Relaxed structures from a DFT study of SiH2Cl2 adsorbed on AlN(10-10), with one F on each top Al and one H on each top N

They can include metastable forms and reference structures, such as a clean host or a free molecule. Learned potentials proposed many of the starting structures, and made any amorphous part.

A slab (Al48Cl2F12H14N48Si), relaxed in r2SCAN+rVV10 with the first 60 atoms held:
125
Lattice="10.556 0 0 -4.6852 8.7729 0 0 0 33" pbc="T T F"
F 1.662 0.183 5
F 4.399 1.645 5
F 7.137 3.107 5
F -0.681 4.57 5
F 2.057 6.031 5
F 4.794 7.494 5
H 8.136 1.237 5.637
H 0.318 2.699 5.636
H 3.056 4.161 5.636
H 5.794 5.623 5.637
H -2.025 7.085 5.637
H 0.713 8.548 5.637
Al 1.38 0.71 6.552
N 8.307 0.917 6.597
Al 4.118 2.172 6.552
N 0.489 2.379 6.597
Al 6.856 3.635 6.552
N 3.227 3.841 6.597
Al -0.963 5.097 6.552
N 5.964 5.304 6.597
Al 1.775 6.559 6.552
N -1.854 6.766 6.597
Al 4.513 8.021 6.552
N 0.884 8.228 6.597
Al 6.636 0.751 7.45
Al -1.182 2.213 7.45
Al 1.556 3.675 7.45
Al 4.294 5.137 7.45
Al -3.524 6.599 7.45
Al -0.787 8.061 7.45
N 3.015 0.944 7.467
N 5.753 2.406 7.467
N -2.066 3.868 7.467
N 0.672 5.33 7.467
N 3.41 6.792 7.467
N -4.408 8.254 7.467
N 6.924 0.213 9.236
N -0.894 1.675 9.236
N 1.843 3.137 9.236
N 4.581 4.599 9.236
N -3.237 6.062 9.236
N -0.499 7.524 9.236
Al 0 0 9.25
Al 2.738 1.462 9.25
Al 5.476 2.924 9.25
Al -2.342 4.386 9.25
Al 0.395 5.848 9.25
Al 3.133 7.311 9.25
Al 5.278 0.001 10.14
Al 8.015 1.463 10.14
Al 0.197 2.925 10.14
Al 2.935 4.387 10.14
Al 5.673 5.849 10.14
Al -2.146 7.311 10.14
N 1.646 0.213 10.15
N 4.383 1.675 10.15
N 7.121 3.137 10.151
N -0.697 4.6 10.151
N 2.041 6.062 10.15
N 4.779 7.524 10.15
Al 1.37 0.733 11.939
N 8.293 0.944 11.93
Al 4.106 2.194 11.94
N 0.474 2.406 11.93
Al 6.844 3.656 11.941
N 3.212 3.868 11.929
Al -0.974 5.118 11.941
N 5.95 5.33 11.93
Al 1.763 6.58 11.939
N -1.868 6.792 11.93
Al 4.502 8.043 11.94
N 0.869 8.255 11.929
Al 6.646 0.731 12.828
N 3.015 0.945 12.845
Al -1.171 2.193 12.831
N 5.752 2.406 12.844
Al 1.567 3.655 12.83
N -2.066 3.868 12.844
Al 4.303 5.118 12.828
N 0.672 5.33 12.843
Al -3.514 6.58 12.83
N 3.409 6.792 12.841
Al -0.777 8.042 12.829
N -4.407 8.255 12.84
Al -0.007 0.02 14.625
N 6.922 0.212 14.61
Al 2.728 1.481 14.632
N -0.894 1.674 14.615
Al 5.465 2.944 14.629
N 1.845 3.137 14.614
Al -2.352 4.406 14.629
N 4.58 4.598 14.611
Al 0.383 5.869 14.627
N 7.319 6.06 14.615
Al 3.121 7.332 14.625
N -0.5 7.524 14.612
N 1.661 0.186 15.481
Al 8.024 1.44 15.525
N 4.399 1.649 15.485
Al 0.209 2.905 15.528
N 7.135 3.111 15.48
Al 2.946 4.369 15.527
N -0.682 4.572 15.48
Al 5.681 5.832 15.52
N 2.053 6.036 15.478
Al -2.134 7.29 15.53
N 4.793 7.499 15.463
Al 0.604 8.751 15.527
H 1.476 0.494 16.443
H 4.229 1.966 16.446
H 6.967 3.423 16.443
H -0.853 4.895 16.439
H 1.885 6.359 16.438
H 4.646 7.821 16.428
F 8.27 0.919 17.085
F 0.496 2.392 17.083
F 3.233 3.858 17.086
F 5.936 5.296 17.081
F -1.836 6.744 17.073
F 0.886 8.221 17.079
H 3.651 6.663 18.053
Cl 6.015 8.139 18.738
Si 4.475 6.883 19.258
H 5.028 5.644 19.817
Cl 3.305 7.796 20.648

A slab (Al48Cl2F12H14N48Si), relaxed in r2SCAN+rVV10 with the first 60 atoms held:
125
Lattice="10.556 0 0 -4.6852 8.7729 0 0 0 33" pbc="T T F"
F 1.662 0.183 5
F 4.399 1.645 5
F 7.137 3.107 5
F -0.681 4.57 5
F 2.057 6.031 5
F 4.794 7.494 5
H 8.136 1.237 5.637
H 0.318 2.699 5.636
H 3.056 4.161 5.636
H 5.794 5.623 5.637
H -2.025 7.085 5.637
H 0.713 8.548 5.637
Al 1.38 0.71 6.552
N 8.307 0.917 6.597
Al 4.118 2.172 6.552
N 0.489 2.379 6.597
Al 6.856 3.635 6.552
N 3.227 3.841 6.597
Al -0.963 5.097 6.552
N 5.964 5.304 6.597
Al 1.775 6.559 6.552
N -1.854 6.766 6.597
Al 4.513 8.021 6.552
N 0.884 8.228 6.597
Al 6.636 0.751 7.45
Al -1.182 2.213 7.45
Al 1.556 3.675 7.45
Al 4.294 5.137 7.45
Al -3.524 6.599 7.45
Al -0.787 8.061 7.45
N 3.015 0.944 7.467
N 5.753 2.406 7.467
N -2.066 3.868 7.467
N 0.672 5.33 7.467
N 3.41 6.792 7.467
N -4.408 8.254 7.467
N 6.924 0.213 9.236
N -0.894 1.675 9.236
N 1.843 3.137 9.236
N 4.581 4.599 9.236
N -3.237 6.062 9.236
N -0.499 7.524 9.236
Al 0 0 9.25
Al 2.738 1.462 9.25
Al 5.476 2.924 9.25
Al -2.342 4.386 9.25
Al 0.395 5.848 9.25
Al 3.133 7.311 9.25
Al 5.278 0.001 10.14
Al 8.015 1.463 10.14
Al 0.197 2.925 10.14
Al 2.935 4.387 10.14
Al 5.673 5.849 10.14
Al -2.146 7.311 10.14
N 1.646 0.213 10.15
N 4.383 1.675 10.15
N 7.121 3.137 10.151
N -0.697 4.6 10.151
N 2.041 6.062 10.15
N 4.779 7.524 10.15
Al 1.368 0.733 11.94
N 8.294 0.945 11.932
Al 4.107 2.195 11.939
N 0.474 2.406 11.933
Al 6.844 3.655 11.94
N 3.21 3.868 11.931
Al -0.974 5.117 11.941
N 5.951 5.33 11.927
Al 1.764 6.58 11.938
N -1.869 6.792 11.929
Al 4.5 8.043 11.94
N 0.87 8.255 11.927
Al 6.646 0.731 12.828
N 3.014 0.947 12.842
Al -1.169 2.191 12.838
N 5.752 2.405 12.842
Al 1.567 3.654 12.835
N 8.491 3.865 12.842
Al 4.304 5.119 12.826
N 0.674 5.329 12.841
Al 7.04 6.581 12.827
N 3.409 6.793 12.842
Al -0.776 8.045 12.825
N -4.41 8.256 12.841
Al 10.547 0.012 14.63
N 6.922 0.21 14.609
Al 2.73 1.482 14.627
N -0.888 1.674 14.632
Al 5.466 2.946 14.626
N 1.84 3.136 14.628
Al 8.196 4.406 14.622
N 4.582 4.6 14.604
Al 0.387 5.874 14.621
N 7.316 6.06 14.609
Al 3.122 7.329 14.629
N -0.497 7.526 14.605
N 1.668 0.18 15.462
Al 8.02 1.436 15.534
N 4.399 1.65 15.48
Al 0.201 2.921 15.543
N 7.138 3.107 15.477
Al 2.955 4.371 15.53
N -0.692 4.588 15.463
Al 5.684 5.826 15.529
N 2.053 6.034 15.482
Al -2.132 7.286 15.513
N 4.79 7.491 15.476
Al 0.602 8.754 15.524
H 1.489 0.458 16.433
H 4.231 1.974 16.44
H 6.961 3.436 16.433
H -0.858 4.901 16.426
H 1.881 6.356 16.442
H 4.648 7.809 16.442
F 8.242 0.885 17.086
F 3.3 3.871 17.078
F 5.983 5.242 17.059
F -1.837 6.777 17.075
F 0.859 8.223 17.08
Cl 0.473 2.47 17.605
F 6.249 7.959 17.985
H -2.213 8.743 19.055
Si -3.491 8.08 19.363
Cl -3.17 6.225 20.108
H 0.344 0.063 20.294

A slab (Al48Cl2F12H14N48Si), relaxed in r2SCAN+rVV10 with the first 60 atoms held:
125
Lattice="10.556 0 0 -4.6852 8.7729 0 0 0 33" pbc="T T F"
F 1.662 0.183 5
F 4.399 1.645 5
F 7.137 3.107 5
F -0.681 4.57 5
F 2.057 6.031 5
F 4.794 7.494 5
H 8.136 1.237 5.637
H 0.318 2.699 5.636
H 3.056 4.161 5.636
H 5.794 5.623 5.637
H -2.025 7.085 5.637
H 0.713 8.548 5.637
Al 1.38 0.71 6.552
N 8.307 0.917 6.597
Al 4.118 2.172 6.552
N 0.489 2.379 6.597
Al 6.856 3.635 6.552
N 3.227 3.841 6.597
Al -0.963 5.097 6.552
N 5.964 5.304 6.597
Al 1.775 6.559 6.552
N -1.854 6.766 6.597
Al 4.513 8.021 6.552
N 0.884 8.228 6.597
Al 6.636 0.751 7.45
Al -1.182 2.213 7.45
Al 1.556 3.675 7.45
Al 4.294 5.137 7.45
Al -3.524 6.599 7.45
Al -0.787 8.061 7.45
N 3.015 0.944 7.467
N 5.753 2.406 7.467
N -2.066 3.868 7.467
N 0.672 5.33 7.467
N 3.41 6.792 7.467
N -4.408 8.254 7.467
N 6.924 0.213 9.236
N -0.894 1.675 9.236
N 1.843 3.137 9.236
N 4.581 4.599 9.236
N -3.237 6.062 9.236
N -0.499 7.524 9.236
Al 0 0 9.25
Al 2.738 1.462 9.25
Al 5.476 2.924 9.25
Al -2.342 4.386 9.25
Al 0.395 5.848 9.25
Al 3.133 7.311 9.25
Al 5.278 0.001 10.14
Al 8.015 1.463 10.14
Al 0.197 2.925 10.14
Al 2.935 4.387 10.14
Al 5.673 5.849 10.14
Al -2.146 7.311 10.14
N 1.646 0.213 10.15
N 4.383 1.675 10.15
N 7.121 3.137 10.151
N -0.697 4.6 10.151
N 2.041 6.062 10.15
N 4.779 7.524 10.15
Al 1.368 0.732 11.939
N 8.292 0.944 11.928
Al 4.106 2.196 11.939
N 0.476 2.407 11.932
Al 6.844 3.657 11.94
N 3.212 3.869 11.933
Al -0.975 5.117 11.939
N 5.949 5.329 11.93
Al 1.764 6.579 11.939
N -1.868 6.792 11.927
Al 4.502 8.043 11.938
N 0.87 8.255 11.929
Al 6.646 0.734 12.827
N 3.015 0.948 12.84
Al -1.171 2.192 12.83
N 5.751 2.409 12.844
Al 1.568 3.654 12.837
N -2.065 3.867 12.842
Al 4.304 5.117 12.835
N 0.672 5.327 12.84
Al -3.514 6.581 12.826
N 3.411 6.792 12.839
Al -0.778 8.044 12.826
N -4.409 8.255 12.838
Al 10.546 0.015 14.626
N 6.925 0.216 14.609
Al 2.732 1.48 14.627
N 9.662 1.671 14.613
Al 5.466 2.942 14.631
N 1.848 3.139 14.633
Al -2.353 4.406 14.626
N 4.578 4.597 14.627
Al 0.377 5.869 14.619
N -3.236 6.06 14.604
Al 3.124 7.337 14.619
N -0.502 7.522 14.607
N 1.666 0.184 15.461
Al 8.026 1.442 15.527
N 4.403 1.64 15.475
Al 0.203 2.898 15.534
N 7.137 3.111 15.478
Al 2.938 4.389 15.541
N -0.681 4.569 15.478
Al 5.692 5.834 15.532
N 2.044 6.053 15.459
Al -2.136 7.289 15.522
N 4.789 7.493 15.472
Al 0.606 8.745 15.52
H 1.492 0.48 16.428
H 4.235 1.933 16.445
H 6.968 3.436 16.437
H -0.856 4.899 16.435
H 1.878 6.367 16.422
H 4.649 7.814 16.436
F 8.276 0.934 17.092
F 0.419 2.354 17.096
F 6.045 5.312 17.073
F -1.842 6.736 17.066
F 0.88 8.23 17.079
Cl 3.208 3.935 17.598
F 6.102 8.277 17.984
Cl 2.748 0.639 18.991
Si 0.831 0.054 19.363
H 0.028 1.204 19.798
H -3.834 7.703 20.312

A slab (Al48Cl2F12H14N48Si), relaxed in r2SCAN+rVV10 with the first 60 atoms held:
125
Lattice="10.556 0 0 -4.6852 8.7729 0 0 0 33" pbc="T T F"
F 1.662 0.183 5
F 4.399 1.645 5
F 7.137 3.107 5
F -0.681 4.57 5
F 2.057 6.031 5
F 4.794 7.494 5
H 8.136 1.237 5.637
H 0.318 2.699 5.636
H 3.056 4.161 5.636
H 5.794 5.623 5.637
H -2.025 7.085 5.637
H 0.713 8.548 5.637
Al 1.38 0.71 6.552
N 8.307 0.917 6.597
Al 4.118 2.172 6.552
N 0.489 2.379 6.597
Al 6.856 3.635 6.552
N 3.227 3.841 6.597
Al -0.963 5.097 6.552
N 5.964 5.304 6.597
Al 1.775 6.559 6.552
N -1.854 6.766 6.597
Al 4.513 8.021 6.552
N 0.884 8.228 6.597
Al 6.636 0.751 7.45
Al -1.182 2.213 7.45
Al 1.556 3.675 7.45
Al 4.294 5.137 7.45
Al -3.524 6.599 7.45
Al -0.787 8.061 7.45
N 3.015 0.944 7.467
N 5.753 2.406 7.467
N -2.066 3.868 7.467
N 0.672 5.33 7.467
N 3.41 6.792 7.467
N -4.408 8.254 7.467
N 6.924 0.213 9.236
N -0.894 1.675 9.236
N 1.843 3.137 9.236
N 4.581 4.599 9.236
N -3.237 6.062 9.236
N -0.499 7.524 9.236
Al 0 0 9.25
Al 2.738 1.462 9.25
Al 5.476 2.924 9.25
Al -2.342 4.386 9.25
Al 0.395 5.848 9.25
Al 3.133 7.311 9.25
Al 5.278 0.001 10.14
Al 8.015 1.463 10.14
Al 0.197 2.925 10.14
Al 2.935 4.387 10.14
Al 5.673 5.849 10.14
Al -2.146 7.311 10.14
N 1.646 0.213 10.15
N 4.383 1.675 10.15
N 7.121 3.137 10.151
N -0.697 4.6 10.151
N 2.041 6.062 10.15
N 4.779 7.524 10.15
Al 1.369 0.731 11.939
N 8.292 0.944 11.928
Al 4.106 2.194 11.94
N 0.474 2.406 11.927
Al 6.843 3.657 11.94
N 3.214 3.869 11.931
Al -0.974 5.119 11.94
N 5.95 5.331 11.934
Al 1.764 6.58 11.939
N -1.87 6.792 11.932
Al 4.502 8.041 11.94
N 0.87 8.255 11.928
Al 6.646 0.732 12.826
N 3.015 0.943 12.842
Al -1.172 2.195 12.825
N 5.751 2.408 12.842
Al 1.565 3.656 12.827
N 8.488 3.871 12.842
Al 4.305 5.117 12.836
N 0.672 5.331 12.839
Al -3.514 6.578 12.836
N 3.41 6.791 12.841
Al -0.775 8.041 12.829
N -4.406 8.253 12.841
Al -0.009 0.025 14.621
N 6.921 0.211 14.607
Al 2.727 1.484 14.625
N -0.893 1.675 14.604
Al 5.465 2.942 14.629
N 1.842 3.135 14.606
Al 8.202 4.402 14.628
N 4.586 4.602 14.629
Al 0.389 5.865 14.627
N 7.316 6.06 14.632
Al 3.117 7.33 14.624
N -0.496 7.522 14.613
N 1.66 0.188 15.479
Al 8.031 1.433 15.516
N 4.396 1.649 15.475
Al 0.208 2.904 15.521
N 7.14 3.099 15.471
Al 2.938 4.362 15.533
N -0.686 4.569 15.464
Al 5.674 5.845 15.546
N 2.059 6.034 15.475
Al -2.128 7.298 15.529
N 4.786 7.512 15.467
Al 0.605 8.756 15.524
H 1.485 0.512 16.437
H 4.222 1.969 16.435
H 6.98 3.398 16.44
H -0.805 4.879 16.434
H 1.868 6.321 16.442
H 4.615 7.831 16.427
F 8.306 0.917 17.074
F 0.464 2.364 17.073
F 3.184 3.781 17.072
F -1.802 6.837 17.101
F 0.886 8.274 17.091
Cl 5.953 5.346 17.595
F 0.554 5.505 17.97
H -1.491 5.122 19.314
Si -0.218 5.859 19.338
H -0.329 7.314 19.469
Cl 0.94 5.138 20.846
